Q: What does DFT (r2SCAN) give for a (100) film of CaAu2In2 (about 9 Å thick (on the ordered crystal's own axes), with Sn for the outermost In)?
A: The density of states within about 0.2 eV of the Fermi level is 0.558 states/eV per atom.

Task: estimate the r2SCAN+D3(BJ) result for platinum substituting for silver in AgP₃O₈ [C2/m] (1 in 4) (remark: doubtful: it relaxed to a cell whose proportions differ from the given one's by over 8%).
Answer: theoretical widest gap near the Fermi level 1.237 eV and theoretical gap between filled and empty levels 1.076 eV

Task: estimate the DFT (r2SCAN) result for RhAs [Pnma].
Answer: formation energy -0.53 eV per atom

Task: estimate the MACE-MPA-0 (machine-learned potential) result for MgSc₄AgZn₂ [R3̄m].
Answer: formation energy -0.26 eV per atom

Task: estimate the hybrid DFT (HSE06) result for NbMoGe4 [C2/m] (remark: doubtful: it includes the strain energy of another functional's geometry).
Answer: formation energy -0.24 eV per atom

Q: What does DFT (r2SCAN) give for a thin (0001)-oriented layer of CrPd₃Cu₃ (about 11 Å thick (on the ordered crystal's own axes), with V for the outermost Cr)?
A: The density of states within about 0.2 eV of the Fermi level is 0.560 states/eV per atom, the spin polarisation near the Fermi level is 36.91 % and the largest spin moment on one atom is 3.460 μB.

Task: estimate the DFT (r2SCAN) result for Zn₃GaAlN₄ [Cc].
Answer: lattice constant a 14.27 Å, lattice constant b 6.442 Å, lattice constant c 5.643 Å and β of the conventional cell 100.8 °

Q: What does MACE-MPA-0+D3(BJ) (machine-learned potential) give for CuIn₂AsS₂ [I4̄m2]?
A: The lowest optical phonon at the zone centre (negative if imaginary) is 48.20 cm⁻¹.

Task: estimate the DFT (r2SCAN) result for a neutral native phosphorus interstitial in Ga₅AlP₂As₄ [P3m1] (36-atom cell, from the pure elements).
Answer: formation energy 3.04 eV

Q: What does hybrid DFT (HSE06) give for the neutral indium vacancy (next to 3 S) in In₆Se₃S₂ [C2/m] (33-atom cell) (remark: doubtful)?
A: The density of states within about 0.4 eV of the Fermi level is 0.141 states/eV per atom.

Task: estimate the DFT-PBEsol result for CrMnRuAs [F-43m] (remark: doubtful).
Answer: elastic constant C12 160.1 GPa, elastic constant C44 82.19 GPa, largest spin moment on one atom 2.758 μB, Poisson's ratio (Hill average) 0.333, longitudinal speed of sound in a polycrystal 5.808 km/s and transverse speed of sound in a polycrystal 2.907 km/s

Task: estimate the DFT-PBEsol result for Mg₄IrCu₂ [R3̄m].
Answer: elastic constant C33 111.3 GPa, elastic constant C44 35.31 GPa, Poisson's ratio (Hill average) 0.312, longitudinal speed of sound in a polycrystal 4.430 km/s, transverse speed of sound in a polycrystal 2.315 km/s and elastic Debye temperature 302.1 K

Q: What does DD-RSH-CAM give for selenium substituting for chlorine (site 2 of 4) in AgCl [R3m] (1 in 16) (remark: doubtful)?
A: The net spin moment of the cell is 1 μB.

Q: What does MS-B86bl give for Ta₅Sn [Cmmm]?
A: The density of states within about 0.2 eV of the Fermi level is 0.713 states/eV per atom.

Task: estimate the OFR2 result for RuIr2Co2 [P-3m1] (remark: doubtful: it includes the strain energy of another functional's geometry).
Answer: formation energy 0.04 eV per atom

Task: estimate the DFT (LDA) result for Ag substituting for Ni (12-fold site) in TiNi5Si [P4/mmm] (1 in 20) (remark: doubtful: it includes the strain energy of another functional's geometry).
Answer: substitution energy 1.68 eV

Task: estimate the DFT (r2SCAN) result for the (1 0 0) surface plane of EuCrO₄ [I4₁/amd] (7.3 Å film).
Answer: largest spin moment on one atom 6.489 μB

Task: estimate the OFR2 result for WMo₂NbC₄ [Imm2].
Answer: density of states within about 0.4 eV of the Fermi level 0.418 states/eV per atom

Q: What does DFT (LDA) give for antimony substituting for tantalum (13-fold site) in Ta₂Se [P4/nmm] (25% Sb) (remark: doubtful: the average over energy may be far from the value at the Fermi level itself, and can even change the other way)?
A: The density of states within about 0.4 eV of the Fermi level is 0.545 states/eV per atom.

Task: estimate the hybrid DFT (HSE06) result for a neutral nickel-on-copper antisite defect (next to 4 Ag, 4 Cu and 4 Sn) in Ag₂Cu₃NiSn₂ [Pmm2] (32-atom cell, from the pure elements) (remark: doubtful: it includes the strain energy of another functional's geometry).
Answer: formation energy -0.17 eV

Q: What does DFT-PBEsol give for the (1 0 0) surface plane of Ge₂Si₂C [Imm2] (7.1 Å film)?
A: The surface energy is 1.15 J/m².

Q: What does DFT (r2SCAN) give for the (1 0 0) surface plane of SrMgPd₂Ga [I4̄m2] (4.2 Å film) (remark: doubtful)?
A: The density of states within about 0.2 eV of the Fermi level is 0.442 states/eV per atom.

Task: estimate the WC result for CsRbNaAs [P6₃mc] (remark: doubtful: it includes the strain energy of another functional's geometry).
Answer: formation energy -0.34 eV per atom

Task: estimate the HSEsol+SOC result for the (0 1 0) surface plane of Zr₂NiCu [P2₁/m] (8.3 Å film).
Answer: theoretical band gap 0.00 eV